DFT results

Q: What does DFT (r2SCAN) give for MnNi6As (P4/mmm)?
A: The formation energy is -0.2 eV/atom.